DFT results

Crystal & System & Functional & Remark & Stable charge state with the Fermi level at the valence band maximum of bixbyite In2O3 [e] & Energetically favoured charge state with the Fermi level at the CB edge of bixbyite-phase In2O3 [e] \\
\hline
W substituting for In close to the interface between amorphous Al2O3 and bixbyite In2O3(001) & 3.7 Å into the bixbyite In2O3 from interface 1 & TASK & one site in one model; shallow levels aren't counted & 3 & 2 \\